r2SCAN gives ordered Hf₀.₅Ti₁.₅GaSi₂ (Cm, no. 8) a formation energy from the elements of -0.53 eV/atom.
M06-SX predicts that a Ta substitutional on Zr in ordered Zr₀.₅Ti₀.₅MoSi₂ (Pmm2, no. 25) (1 in 4) has a DOS near EF (about ±0.4 eV) of 0.322 states/eV per atom.
WC predicts that a slab model of the (112̄0) surface of Sc₄Pt₂CuZn (about 9 Å thick ({110} on the underlying cubic axes)) has an electron work function of 3.05 eV.
MACE-MPA-0 (machine-learned potential) gives LaIrRhAs₂ (P4/nmm, no. 129) (remark: without LO-TO splitting) a highest optical phonon frequency at Γ of 193 cm^-1.
PBEsol predicts that the (101̄0) ZrPd₄Al₃ surface (R3̄m, no. 166) (3.8 Å film) has a mean nearest-neighbour (NN) spacing of 2.508 Å, a slab thickness between the outermost nuclei of 3.227 Å and a shortest interatomic contact of 2.410 Å.
HSEsol predicts that the (0 1 0) La₂ScTiO₆ surface (P2₁/c, no. 14) (8.5 Å film) (remark: doubtful: this k-mesh is coarse for a metal) has a VBM depth below vacuum of 3.72 eV.
PBEsol predicts that ordered Cs₀.₅Rb₀.₅Cd₄P₂Bi (C2/m, no. 12) has a theoretical density of 6.193 g/cc, a mean nearest-neighbour (NN) spacing of 2.742 Å, a lattice constant a of 26.04 Å, a b-axis length of 4.453 Å, a c lattice constant of 7.712 Å and a β angle of the conventional unit cell of 95.58 degrees.
r2SCAN+rVV10 predicts that the (110) surface of TiV2Cr (P4/mmm) (6.2 Å film) has a γ_surf of 2.70 J m-2.
PBEsol gives the (100) surface of GaTaO4 (C2/m) (18.0 Å film) a γ_surf of 1.86 J m-2.
r2SCAN predicts that the (110) surface of Hf5Co4Pd (P4/mmm) (8.8 Å film) has an electron work function of 4.02 eV.
PBEsol gives the (110) surface of CaMgYZn (F-43m) (5.2 Å film) an electron work function of 3.21 eV.
MS-B86bl gives ordered PtSe₁.₈Te₀.₂ (P3m1, no. 156) a DOS near EF (about ±0.4 eV) of 0.254 states/eV per atom.